Calculated properties

When Cr2BaSe4 (Pmmn) is calculated with r2SCAN+rVV10, the Pugh's ductility index (B/G) is 2.05, the v_l is 4.12 km s⁻¹, the v_t is 2.24 km s⁻¹, the Debye velocity is 2.50 km s⁻¹, the Debye temperature is 252 K and the κ_ph,min is 0.55 W/m·K.

When TaFeNiIr (Pmmm) is calculated with r²SCAN, the magnetization M is 0.5 μB per atom.